Calculated properties

When arsenic replacing gallium in gallium phosphide (charge -1, spin 1/2, about C3v symmetry) is calculated with r2SCAN on HSE06 geometries, the combined contribution of all arsenic atoms to the net spin magnetisation is 0.30 electrons, the combined contribution of all gallium atoms to the net spin magnetisation is 0.13 electrons and the combined contribution of all phosphorus atoms to the net spin magnetisation is 0.57 electrons.